DFT results

With r2SCAN+D4, we obtain for In substituting for Zn in ZnCd3O4 in P-43m (1 in 4) (remark: doubtful: it includes the strain energy of another functional's geometry) a substitution energy of -0.5 eV.
Calculations on Cd4H5F3 in P-43m with GGA-PBEsol yield a mean electron effective mass of 0.30 electron masses.
With r²SCAN, we obtain for Cu3TaSeS3 in R3m a formation energy of -0.7 eV per atom.
With MACE-MPA-0 (machine-learned potential), we obtain for Sn3Ge3Se2STe3 in Cm a shear modulus (Hill average) of 13.78 GPa, a Young's modulus (Hill average) of 35.76 GPa, a highest zone-centre vibration of the computed cell of 197.0 cm⁻¹, an energy of mixing from SnGeSeTe and SnGeSTe in the R3m structure of -1.140 meV/atom, a Poisson's ratio (Hill average) of 0.298 and a longitudinal speed of sound in a polycrystal of 2.917 km/s.
Calculations on TiHfNbC3 (titanium hafnium niobium carbide) in P3m1 with PET-MAD-S 1.6 (machine-learned potential) yield a shear modulus (Hill average) of 184.0 GPa, a Young's modulus (Hill average) of 444.9 GPa, an elastic constant C11 of 498.5 GPa, an elastic constant C12 of 127.8 GPa, an elastic constant C13 of 145.7 GPa and an elastic constant C33 of 458.8 GPa.
With GGA-PBE, we obtain for the (001) facet of reidite (ZrSiO4) in I4_1/a (5.3 Å thick film) a mean distance to the nearest neighbour of 1.739 Å, a distance between the film's outermost nuclei of 4.329 Å and a shortest distance between two atoms of 1.667 Å.
Calculations on a neutral Cd-on-Mg antisite (site 1 of 2) in Mg2CdZn3O6 (magnesium cadmium zinc oxide) in Cm (periodic cell with 24 atoms) with GGA-PBE yield a mean outward shift of the defect site's first shell of neighbours of 0.174 Å and a largest shift of a host atom of 0.202 Å.
Calculations on the (11-20) surface of AlBN2 in R3m (5.7 Å film) with HSE06@PBE yield a calculated band gap of 3.9 eV.